First-principles data

HSE06@PBE gives Cs2NaAuCl6 (I4/mmm, no. 139) ((110) in-plane biaxial strain of +2.4%) a theoretical Eg of 2.25 eV.

PBE gives Fe2CoPd (P4/mmm, no. 123) (+0.8% strain applied along the [100] axis) a theoretical Eg of 0.00 eV.

PBEsol gives 14H-carborundum ((0001) in-plane biaxial strain of -0.8%) a theoretical Eg of 1.65 eV. In the lab, unstrained SiC (α, P63mc) shows a band gap of 2.9 eV (indirect, approximate).

BLYP predicts that WMo3 (P2/m) (+1.5% biaxial strain in the (001) plane) has a theoretical Eg of 0.00 eV.

GW (G0W0@PBE) predicts that ZnPtF6 (R-3, no. 148) (+1% strain applied along the [11-20] axis) has a theoretical Eg of 5.11 eV.

HSE06@PBE predicts that ordered CdS0.5Se0.5 (P-4m2, no. 115) (+2% strain applied along the [100] axis) has a theoretical Eg of 1.47 eV.

PBEsol predicts that zirconium disulphide (P21/c, no. 14) has a theoretical Eg of 0.48 eV. As measured, ZrS2 (P-3m1) has a band gap of 1.82 eV.

HSE06 predicts that PbCdTe2 (P3m1) (at 2 GPa) has a theoretical Eg of 0.78 eV.

PBEsol gives BaSb2 (P21/m, no. 11) (-1.2% strain applied along the [001] axis) a theoretical Eg of 0.00 eV.

PBEsol predicts that Cu2P2S7 (C2/m) has a theoretical Eg of 0.00 eV.

WC predicts that ordered KCl0.6Br0.4 (R-3m, no. 166) ([0001], [11-20] shear strain component = +3.6%) has a theoretical Eg of 4.73 eV.

PBEsol gives RbTlPtI6 (F-43m, no. 216) (fixed RbKPtI6 cell) a theoretical Eg of 0.20 eV.